Calculated properties

tetragonal SrTiPt (P4/nmm, tetragonal) was studied in DFT-r2SCAN, where its σ_abs/V for a small spherical nanoparticle in water at λ = 400–700 nm equals 21 μm²/μm³ and its σ_abs/V for a small spherical nanoparticle in water at λ = 700–1350 nm equals 6.8 μm²/μm³.

Ca3IrGe3 (Cmcm) was studied in DFT-r2SCAN, where its σ_abs/V for a small spherical nanoparticle in water at λ = 400–700 nm equals 16 μm²/μm³ and its σ_abs/V for a small spherical nanoparticle in water at λ = 700–1350 nm equals 5.4 μm²/μm³.

orthorhombic Y2ScCu4Ge4 (Immm, orthorhombic) was studied in DFT-r2SCAN, where its σ_abs/V for a small spherical nanoparticle in water at λ = 400–700 nm equals 12 μm²/μm³ and its σ_abs/V for a small spherical nanoparticle in water at λ = 700–1350 nm equals 5.0 μm²/μm³.

orthorhombic Mg6ZnGa5 (Cmmm, orthorhombic) was studied in DFT-r2SCAN, where its σ_abs/V for a small spherical nanoparticle in water at λ = 400–700 nm equals 8.5 μm²/μm³ and its σ_abs/V for a small spherical nanoparticle in water at λ = 700–1350 nm equals 1.9 μm²/μm³.

Within DFT-r2SCAN, tetragonal FeNiIrZn (I-4m2, tetragonal) is found to have a σ_abs/V for a small spherical nanoparticle in water at λ = 400–700 nm of 11 μm²/μm³ and a σ_abs/V for a small spherical nanoparticle in water at λ = 700–1350 nm of 4.6 μm²/μm³.

monoclinic Sc2Mo2Ge2C (C2/m, monoclinic) was studied in DFT-r2SCAN, where its σ_abs/V for a small spherical nanoparticle in water at λ = 400–700 nm equals 11 μm²/μm³ and its σ_abs/V for a small spherical nanoparticle in water at λ = 700–1350 nm equals 4.9 μm²/μm³.

Within DFT-r2SCAN, monoclinic Na3Au2Sn4 (C2/m, monoclinic) is found to have a σ_abs/V for a small spherical nanoparticle in water at λ = 400–700 nm of 10 μm²/μm³ and a σ_abs/V for a small spherical nanoparticle in water at λ = 700–1350 nm of 4.2 μm²/μm³.

Within r2SCAN+rVV10, YAuGeTe3 (Cmcm) is found to have a σ_abs/V for a small spherical nanoparticle in water at λ = 400–700 nm of 7.6 μm²/μm³ and a σ_abs/V for a small spherical nanoparticle in water at λ = 700–1350 nm of 1.4 μm²/μm³.

Fe2Sc2O7 (Fd-3m) was studied in r2SCAN+U, where its σ_abs/V for a small spherical nanoparticle in water at λ = 400–700 nm equals 11 μm²/μm³ and its σ_abs/V for a small spherical nanoparticle in water at λ = 700–1350 nm equals 13 μm²/μm³.

tetragonal Ba2Pd4Bi3Sb (P-4m2, tetragonal) was studied in r2SCAN+rVV10, where its σ_abs/V for a small spherical nanoparticle in water at λ = 400–700 nm equals 25 μm²/μm³ and its σ_abs/V for a small spherical nanoparticle in water at λ = 700–1350 nm equals 7.5 μm²/μm³.

TaAuAl (I4mm) was studied in DFT-r2SCAN, where its σ_abs/V for a small spherical nanoparticle in water at λ = 400–700 nm equals 12 μm²/μm³ and its σ_abs/V for a small spherical nanoparticle in water at λ = 700–1350 nm equals 4.2 μm²/μm³.

Within DFT-r2SCAN, hexagonal Y3Ir2PdSn3 (P-62m, hexagonal) is found to have a σ_abs/V for a small spherical nanoparticle in water at λ = 400–700 nm of 14 μm²/μm³ and a σ_abs/V for a small spherical nanoparticle in water at λ = 700–1350 nm of 4.7 μm²/μm³.

Within DFT-r2SCAN, La12Ni6Sb (Im-3) is found to have a σ_abs/V for a small spherical nanoparticle in water at λ = 400–700 nm of 18 μm²/μm³ and a σ_abs/V for a small spherical nanoparticle in water at λ = 700–1350 nm of 5.3 μm²/μm³.

hexagonal Sc4As3Te (P6_3/mmc, hexagonal) was studied in DFT-r2SCAN, where its σ_abs/V for a small spherical nanoparticle in water at λ = 400–700 nm equals 11 μm²/μm³ and its σ_abs/V for a small spherical nanoparticle in water at λ = 700–1350 nm equals 7.4 μm²/μm³.

Within DFT-r2SCAN, orthorhombic LaNi2Al (Pmmn, orthorhombic) is found to have a σ_abs/V for a small spherical nanoparticle in water at λ = 400–700 nm of 19 μm²/μm³ and a σ_abs/V for a small spherical nanoparticle in water at λ = 700–1350 nm of 4.5 μm²/μm³.

Sc2AgIn (P4/mmm) was studied in DFT-r2SCAN, where its σ_abs/V for a small spherical nanoparticle in water at λ = 400–700 nm equals 20 μm²/μm³ and its σ_abs/V for a small spherical nanoparticle in water at λ = 700–1350 nm equals 7.5 μm²/μm³.

tetragonal Mn2Fe4GeSi (P-4m2, tetragonal) was studied in DFT-r2SCAN, where its σ_abs/V for a small spherical nanoparticle in water at λ = 400–700 nm equals 15 μm²/μm³ and its σ_abs/V for a small spherical nanoparticle in water at λ = 700–1350 nm equals 6.0 μm²/μm³.

Within DFT-r2SCAN, tetragonal La2Pt2Au (P4/mbm, tetragonal) is found to have a σ_abs/V for a small spherical nanoparticle in water at λ = 400–700 nm of 17 μm²/μm³ and a σ_abs/V for a small spherical nanoparticle in water at λ = 700–1350 nm of 7.0 μm²/μm³.

Within DFT-r2SCAN, trigonal ZrRh3Ga2 (P-3m1, trigonal) is found to have a σ_abs/V for a small spherical nanoparticle in water at λ = 400–700 nm of 11 μm²/μm³ and a σ_abs/V for a small spherical nanoparticle in water at λ = 700–1350 nm of 5.5 μm²/μm³.

cubic NiIr2Te4 (Fd-3m, cubic) was studied in DFT-r2SCAN, where its σ_abs/V for a small spherical nanoparticle in water at λ = 400–700 nm equals 13 μm²/μm³ and its σ_abs/V for a small spherical nanoparticle in water at λ = 700–1350 nm equals 7.6 μm²/μm³.

CaIrZnGe2 (I-4m2) was studied in DFT-r2SCAN, where its σ_abs/V for a small spherical nanoparticle in water at λ = 400–700 nm equals 18 μm²/μm³ and its σ_abs/V for a small spherical nanoparticle in water at λ = 700–1350 nm equals 8.1 μm²/μm³.

La3NiAl4 (Pmmn) was studied in DFT-r2SCAN, where its σ_abs/V for a small spherical nanoparticle in water at λ = 400–700 nm equals 17 μm²/μm³ and its σ_abs/V for a small spherical nanoparticle in water at λ = 700–1350 nm equals 4.7 μm²/μm³.

tetragonal YPd2Sb2 (P4/nmm, tetragonal) was studied in DFT-r2SCAN, where its σ_abs/V for a small spherical nanoparticle in water at λ = 400–700 nm equals 18 μm²/μm³ and its σ_abs/V for a small spherical nanoparticle in water at λ = 700–1350 nm equals 5.9 μm²/μm³.

Within DFT-r2SCAN, ZrPt5As (P4/mmm) is found to have a σ_abs/V for a small spherical nanoparticle in water at λ = 400–700 nm of 9.1 μm²/μm³ and a σ_abs/V for a small spherical nanoparticle in water at λ = 700–1350 nm of 3.6 μm²/μm³.